First-principles data

We ran DFT (LDA) on β-cristobalite silica (I4̄2d, tetragonal) and found that its energy relative to the P3121 structure is 11.40 meV/atom.